First-principles data

We ran DFT (r2SCAN) on ZrN(10-10) surface in P63/mmc, No. 194 (8.2-Å-thick slab) (remark: doubtful: it includes the strain energy of another functional's geometry) and found that its γ_surf is 2.20 J/m².

We ran DFT (PBEsol) on ordered ZnS0.6Se0.4(100) surface in C2, No. 5 (4.3-Å-thick slab) and found that its γ_surf is 0.71 J/m².

We ran PET-OMAD-S (machine-learned potential) on Cd2ZnTe3(010) surface in Imm2, No. 44 (6.7-Å-thick slab) and found that its γ_surf is 0.29 J/m².

We ran WC on NbMo2(10-10) surface in P-3m1, No. 164 (7.9-Å-thick slab) (remark: doubtful: it includes the strain energy of another functional's geometry) and found that its γ_surf is 2.68 J/m².

We ran r²SCAN+rVV10 on tetragonal CrB(110) surface in I41/amd, No. 141 (5.1-Å-thick slab) (remark: doubtful: it includes the strain energy of another functional's geometry) and found that its γ_surf is 3.38 J/m².

We ran DFT (PBEsol) on the (010) surface of InGa2AlP4 in Cm (9.8 Å film) and found that its γ_surf is 0.73 J/m².

We ran PET-OMAD-S (machine-learned potential) on BeTa2(101) surface in I4/mcm, No. 140 (3.8-Å-thick slab) and found that its γ_surf is 2.91 J/m².

When the (0001) surface of α-quartz SiO2 in P3221 (5.4 Å film) is calculated with non-SCC DFTB (tight binding), the γ_surf is 1.60 J/m². When SiO2 (quartz, P3121) is measured, the mean surface energy is 0.78 J/m² (powder).

We ran PET-OMat-S (machine-learned potential) on In2GaP3(100) surface in I-4m2, No. 119 (8.1-Å-thick slab) and found that its γ_surf is 0.60 J/m².

When the (11-20) surface of MoSiC2 in P63mc (7.7 Å film) is calculated with DFT (r2SCAN), the γ_surf is 1.96 J/m².

When Ni2Cu3(001) surface in C2/m, No. 12 (3.9-Å-thick slab) is calculated with EAM (force field), the γ_surf is 2.90 J/m².

We ran MACE-MPA-0 (machine-learned potential) on Nb2C(10-10) surface in P-3m1, No. 164 (13.5-Å-thick slab) and found that its γ_surf is 2.72 J/m².

When anatase TiO2(110) surface in I41/amd, No. 141 (5.3-Å-thick slab) is calculated with DFT (LDA), the γ_surf is 1.31 J/m². Experimentally, TiO2 (anatase, I41/amd) has a mean surface energy of 0.7 J/m².

When ordered In0.4Al0.6Sb(11-20) surface in R3m, No. 160 (9.0-Å-thick slab) is calculated with MACE-MPA-0 (machine-learned potential), the γ_surf is 0.44 J/m².

We ran LDA (VWN) on a (001)-oriented surface of osbornite (TiN) (8.5-Å-thick slab) (remark: doubtful: it includes the strain energy of another functional's geometry) and found that its γ_surf is 1.80 J/m².

We ran r²SCAN+D4 on the (110) surface of zinc-blende CdTe in F-43m (14.0 Å film) and found that its γ_surf is 0.34 J/m².

We ran BLYP on CuGaAsBr(11-20) surface in R3m, No. 160 (8.1-Å-thick slab) (remark: doubtful: it includes the strain energy of another functional's geometry) and found that its γ_surf is 0.21 J/m².

We ran SevenNet-l3i5 (machine-learned potential) on ordered In0.5Ga0.5P0.5Sb0.5(11-20) surface in P3m1, No. 156 (4.3-Å-thick slab) and found that its γ_surf is 0.23 J/m².

We ran DFT (PBEsol) on SrAgSF(100) surface in P4/nmm, No. 129 (8.1-Å-thick slab) and found that its γ_surf is 0.77 J/m².

We ran SevenNet-0 (machine-learned potential) on the (010) surface of InGa2As3 in Imm2 (18.7 Å film) and found that its γ_surf is 0.47 J/m².

We ran WC on Li4Mg(100) surface in C2/m, No. 12 (20.5-Å-thick slab) (remark: doubtful: it includes the strain energy of another functional's geometry) and found that its γ_surf is 0.58 J/m².

When the (11-20) surface of MgCdSe2 in R-3m (5.9 Å film) is calculated with DFT (PBE) (remark: doubtful: it includes the strain energy of another functional's geometry), the γ_surf is 0.77 J/m².

When the (001) surface of GeTe in Pnma (8.5 Å film) is calculated with DFT (PBE), the γ_surf is 0.15 J/m².

When the (010) surface of MgCu2TiO4 in C2/m (4.6 Å film) is calculated with DFT (PBE), the γ_surf is 1.08 J/m².